First-principles data

crystal, space group, method, magnetization M [Bohr magnetons per atom]
Nb₂As₄O₁₁, P-1, r²SCAN, 0.00